Calculated properties

compound, case, method, remark, result
amorphous SiO2 with a surface OH density of 4.1 nm⁻², "band of the antisymmetric C-H stretch of CH3 bonded to C (mixed with the antisymmetric C-H stretch of CH3 bonded to N; 3 modes per cell) at the reacting site before the step (O)2Hf(NEtMe)2* + H2O → (O)2Hf(NEtMe)(OH)* + HNEtMe (earlier: Hf(NEtMe)4 binds at O-H and loses NEtMe as HNEtMe, then the grafted group loses NEtMe as HNEtMe to another O-H), 1.5 nm² cell", r2SCAN+rVV10, "such values missed their lab check in r2SCAN+rVV10; one small patch, and a learned potential made the glass", intensity-weighted mean harmonic frequency 3106 cm^-1; anharmonic frequency (Morse estimate) 2979 cm^-1; harmonic frequency ω of the deuterated analog (D for H) 2299 cm^-1
surface-hydroxylated α-Al2O3(0001) with bridge-bonded OH at an areal density of 15.3 nm⁻², "gain peak (mostly the antisymmetric deformation of CH3 bonded to O) in the infrared difference spectrum (after less before, reacting groups only, field normal to the surface, 20 cm-1 line width) of the step O-H* + SiPh(OMe)3 → O-SiPh(OMe)2* + MeOH, 1.4 nm² cell", r2SCAN+rVV10, such values missed their lab check in r2SCAN+rVV10; the product may have lower forms, wave number (harmonic) 1490 cm^-1
4H-carborundum, "Mg_Si center, 4H polytype, charge +1, C3v symmetry, local vibrational mode: the 2nd highest of 3, mostly of atoms other than the defect's Mg, degenerate, in a phonon gap", HSE06 at r2SCAN's lattice, "its lab check passed, but had no case like this", wave number within the harmonic approximation 649 cm^-1
β-Si3N4(0001) with 6.0 NH2 and 6.0 NH per nm², "gain peak (mostly the bend of NH bonded to Ru and Si) in the infrared difference spectrum (after less before, reacting groups only, field normal to the surface, 20 cm-1 line width) of the step N-H* + RuCp2 → N-Ru(C5H5)* + CpH, 1.5 nm² cell", r2SCAN+rVV10, such values missed their lab check in r2SCAN+rVV10; the product may have lower forms, wave number (harmonic) 1029 cm^-1